| formula | space group | case | expt. | theory | remark | result |
|---|---|---|---|---|---|---|
| ordered Cs0.5Rb0.5Se | Pmc2_1 | - | - | DFT (r2SCAN) | - | static relative permittivity 8 |
| GaCdAsSe | R3m | - | - | DFT-PBEsol | - | V/N 25 Å3/atom |
| BiAu2Ni3 | P-6m2 | - | - | SevenNet-0 (machine-learned potential) | - | bulk modulus 117 GPa |
| Ca6S5Se | C2/m | at 4 GPa | - | DFT (r2SCAN) | - | lattice parameter a 6.889 Å; cell length b 11.93 Å; lattice constant c 6.888 Å; mass density 2.986 g/cc; average nearest-neighbor distance ⟨d_NN⟩ 2.785 Å; shortest Se–neighbor distance in the first coordination shell 2.856 Å |
| Pt2Co | C2/m | - | - | DFT-PBEsol | - | lattice parameter a 4.613 Å; cell length b 8.179 Å; lattice constant c 2.692 Å; mass density 18.09 g/cc; average nearest-neighbor distance ⟨d_NN⟩ 2.641 Å; mean nearest-neighbour (NN) distance of cobalt for a coordination number of 12 2.681 Å |
| ordered Cs0.25K0.25Rb0.5LiTe | I4mm | - | - | AM05 | - | calculated direct band gap 2.365 eV |
| ordered Cs0.5K0.5NaS | P4mm | - | - | DFT-PBEsol | - | electron effective mass 0.29 m₀ |
| Zr3Ta2AlC2 | P3m1 | - | - | DFT (r2SCAN) | - | calculated E_gap 0.0 eV |
| TaVCN | P31m | - | - | DFT (r2SCAN) | - | basal-plane ρ_e-ph at room temperature 71.18 μΩ·cm; phonon-limited resistivity along the c axis at room temperature 116.3 μΩ·cm; λ 0.634; electronic MFP λ_e (T = 300 K) 3.007 nm |
| Cd4S2SeTe | P-4m2 | - | - | DFT (LDA) | - | heat of formation -0.5 eV atom⁻¹ |
| ordered In0.25Al0.75Sb | I-42m | under biaxial strain of -1% in the (100) plane | - | DFT-PBEsol | - | strain energy 1.445 meV atom⁻¹; average in-plane stress (tensile positive) -0.770 GPa |
| Ga2AlCa | Cmcm | - | - | SevenNet-0 (machine-learned potential) | - | frequency of the lowest Γ-point optical mode (negative values denote imaginary frequencies) 61.58 cm-1 |
| Cs2ScAlTe4 | C2 | +1% biaxial strain in the (001) plane | - | DFT (LDA) | - | calculated direct band gap 1.866 eV |
| rock-salt magnesium selenide | - | - | - | DFT (LDA) | - | V/N 20 Å3/atom |
| Mo2WSe2Te4 | P-6m2 | under biaxial strain of -1.5% in the (0001) plane | - | rVV10 | - | strain energy 5.675 meV atom⁻¹; average in-plane stress (tensile positive) -2.443 GPa |
| RhMnTiSi | F-43m | - | - | DFT-PBEsol | - | direction-averaged hole mass m_h (harmonic mean) 0.324 m₀; polycrystalline shear modulus in the Voigt-Reuss-Hill approximation 122.9 GPa; Hill-averaged Young's modulus 315.4 GPa; c11 429.3 GPa; c12 148.9 GPa |
| InBNP | P3m1 | - | - | DFT (r2SCAN) | doubtful: the gap is so narrow that the bands may be crossed or inverted | calculated direct band gap 0.106 eV |
| TiPd7 | I4/mmm | -1.2% biaxial strain in the (100) plane | - | EAM (force field) | - | frequency of the lowest Γ-point optical mode (negative values denote imaginary frequencies) 86.01 cm-1 |
| AuPtRuV | Pmmm | under biaxial strain of -3% in the (100) plane | - | DFT (r2SCAN) | doubtful | magnetization M 0.1 μ_B/atom |
| ordered Sc0.25In0.25Al0.25Ga0.25N | Cm | - | - | hybrid DFT (HSE06) | - | V/N 10 Å3/atom |
| Sc3K3Te5Se | Cm | - | - | r²SCAN+D3(BJ)-ATM | doubtful: it includes the strain energy of another functional's geometry | heat of formation -1.6 eV atom⁻¹ |
| β-GaSe | P63/mmc | at 2 GPa | GaSe (P63/mmc) at ambient pressure: a = 3.749, c = 15.907 Å; GaSe (hexagonal, P63/mmc) at ambient pressure: density 5.03 g/cm³ | r²SCAN+D3(BJ) | - | lattice parameter a 3.714 Å; lattice constant c 15.55 Å; mass density 5.315 g/cc; average nearest-neighbor distance ⟨d_NN⟩ 2.424 Å; shortest Ga–neighbor distance in the first coordination shell 2.410 Å; longest Ga bond length in the first coordination shell 2.439 Å |
| Ga2Na2OSe3 | C2 | +0.5% axial strain in the [010] direction | - | DFT-PBEsol | - | strain energy 0.069 meV atom⁻¹; σ (uniaxial, tension positive) 0.202 GPa |
| dinickel silicide | Fm-3m | same cell size and shape as Ir2Si | - | HSEsol | - | DOS within ~0.2 eV of E_F 0.588 states/eV per atom; maximum atom-resolved spin moment 0.000 μB |
| Bi3Al2Ga3Sb2 | C2 | under biaxial strain of +0.8% in the (001) plane | - | SevenNet-l3i5 (machine-learned potential) | without LO-TO splitting | highest-frequency Γ mode without LO–TO splitting 226 cm-1 |
| YAg2CsCl6 | R-3 | - | - | DFT (LDA) | - | heat of formation -1.7 eV atom⁻¹ |
| Al9WMo2 | Fmmm | - | - | PET-OMAD-S (machine-learned potential) | without LO-TO splitting | highest-frequency Γ mode without LO–TO splitting 401 cm-1 |
| ScCsTe2 | P6_3/mmc | - | - | DFT (r2SCAN) | - | V/N 36 Å3/atom |
| ordered GaP0.2As0.4Sb0.4 | Imm2 | - | - | HSE12s | - | electron effective mass 0.07 m₀ |
| Li2HgSnSeTe3 | Cm | +0.8% uniaxial strain along [010] | - | PET-OMat-S (machine-learned potential) | without LO-TO splitting | highest-frequency Γ mode without LO–TO splitting 339 cm-1 |
| K2MgGeTe4 | I-42m | on the lattice of K2MgSnTe4 | - | PET-OMAD-S (machine-learned potential) | - | frequency of the lowest Γ-point optical mode (negative values denote imaginary frequencies) 48.00 cm-1 |
| CuBa2O3 | Immm | - | - | DFT (LDA) | - | DOS within ~0.2 eV of E_F 0.113 states/eV per atom |